Calculated properties

formula  space group  system  theory  remark  lattice contribution to the thermal conductivity at 200 K [W m⁻¹ K⁻¹]  lattice contribution to the thermal conductivity at 400 K [W m⁻¹ K⁻¹]  lattice contribution to the thermal conductivity at 600 K [W m⁻¹ K⁻¹]
4H-silicon carbide  P6₃mc, No. 186  Fe interstitial defect (Feᵢ), 4H polytype, charge -2, no free-carrier scattering, 1e20 defects/cm³, averaged over directions  r2SCAN + T-matrix and Boltzmann transport  this method missed its lab check on dopants that give free carriers; the defect's scattering is probably a little low  328  142  96.2